1. Ta$_6$NbMo (space group No. 65), Cr at the Mo position (CrMo), 1 in 4: r²SCAN lattice constant a 6.593 Å, lattice constant b 9.278 Å, lattice constant c 4.603 Å, mean distance from the doped site to its 8 nearest neighbours 2.786 Å, change in volume per atom -0.646 %